DFT results

the cleavage of the Si–O bond by aqueous OH⁻ in the Si(OH)₃-OSiH₃ cluster model of SiO₂ (4 extra explicit H2O, [etchant] = 1 M, associative pathway) was studied in ωB97M-V/SMD//B3LYP-D4 (remark: this method missed its lab check), where its Gibbs free energy of activation ΔG‡ at 25 °C for the greatest climb from the reactants or any previously reached minimum equals 61.2 kJ/mol, its log10(k_Eyring/s⁻¹) per bond at 25 °C with 1 mol/L etchant equals 2.1 and its log10 of the bimolecular Eyring rate constant per bond (L mol⁻¹ s⁻¹, 25 °C, dilute limit) equals 5.9.

Within LC-ωPBE-D3(BJ)/SMD//B3LYP-D4, the aqueous cleavage of the Si-O bond of Si(NH2)(OH)2-OSiH3 (a cluster model of silicon oxynitride) by F⁻ (3 further explicit waters, etchant at 1 mol/L, associative path) (remark: this method missed its lab check) is found to have a Gibbs free energy of activation ΔG‡ at 25 °C for the greatest climb from the reactants or any previously reached minimum of 70.6 kJ/mol and a log10(k_Eyring/s⁻¹) per bond at 25 °C with 1 mol/L etchant of 0.4.

acid hydrolysis of the Si–Ge bond in the SiGe cluster model Si(GeH₃)(OH)₂-GeH₃ by aqueous H₃O⁺ (plus 3 explicit H2O, etchant conc. 1 M, proceeding associatively on a path other than the lowest found) was studied in ωB97M-V/C-PCM//B3LYP-D4 (remark: this method missed its lab check; a structure keeps a stray imaginary mode; probably too high, as the hydronium must stay beside the bond; ωB97M-V's barriers for Ge and SiGe are far above those from measured etch rates), where its Gibbs free energy of activation ΔG‡ at 25 °C for the greatest climb from the reactants or any previously reached minimum equals 151.2 kJ/mol.

Within ωB97M-V/C-PCM//B3LYP-D4, the aqueous cleavage of the Si-N bond of Si(NHSiH3)2(OH)-NHSiH3 (a cluster model of silicon nitride) by water (helped by NH3) (3 further explicit waters, etchant at 1 mol/L, associative path) (remark: this method missed its lab check; ωB97M-V's Si-N barriers are far below those from measured etch rates) is found to have a Gibbs free energy of activation ΔG‡ at 25 °C for the greatest climb from the reactants or any previously reached minimum of 80.2 kJ/mol and a log10(k_Eyring/s⁻¹) per bond at 25 °C with 1 mol/L etchant of -1.3.

Within r2SCAN-D4/SMD//B3LYP-D4, the cleavage of the Si–O bond by aqueous OH⁻ in the Si(OH)₃-OSi(OH)₃ cluster model of SiO₂ (6 extra explicit H2O, [etchant] = 1 M, associative pathway) (remark: this method missed its lab check) is found to have a Gibbs free energy of activation ΔG‡ at 25 °C for the greatest climb from the reactants or any previously reached minimum of 63.1 kJ/mol and a log10(k_Eyring/s⁻¹) per bond at 25 °C with 1 mol/L etchant of 1.7.

Within ωB97M-V/C-PCM//B3LYP-D4, the wet-etch reaction in which aqueous HF₂⁻ breaks the Si-Si bond of silicon modeled as a SiH₂(SiH₃)-SiH₃ cluster (plus 3 explicit H2O, etchant conc. 1 M, proceeding associatively on a path other than the lowest found) (remark: this method missed its lab check) is found to have a Gibbs free energy of activation ΔG‡ at 25 °C for the greatest climb from the reactants or any previously reached minimum of 111.5 kJ/mol.

the cleavage of the Ga–P bond by HF in water for the Ga(OH)₂(H₂O)-PH₂ cluster model of GaP (with 6 extra explicit water molecules and 1 M etchant, route where the new group first attaches to the metal) was studied in r2SCAN-D4/SMD//B3LYP-D4 (remark: this method missed its lab check; the metal has fewer neighbors than in many solids, so may react far more easily than its film; the metal may hold too few waters; ωB97M-V's barriers on metals are below measured ones), where its Gibbs free energy of activation ΔG‡ at 25 °C for the greatest climb from the reactants or any previously reached minimum equals 57.9 kJ/mol and its log10(k_Eyring/s⁻¹) per bond at 25 °C with 1 mol/L etchant equals 2.7.

Within PBE0-D3(BJ)/SMD//B3LYP-D4, aqueous-phase oxidation by the HO₂⁻ anion of the Ge–H bond in SiGe modeled as a Ge(GeH₃)₂(SiH₃)–H cluster (oxidation by a one-step mechanism, 1 mol dm⁻³ etchant, 3 explicit water molecules added) (remark: this method missed its lab check; B3LYP-D4 and ωB97M-V disagree, so the saddle may be misplaced; ωB97M-V's barriers for Ge and SiGe are far above those from measured etch rates) is found to have a Gibbs free energy of activation ΔG‡ at 25 °C for the greatest climb from the reactants or any previously reached minimum of 101.7 kJ/mol and a log10(k_Eyring/s⁻¹) per bond at 25 °C with 1 mol/L etchant of -5.0.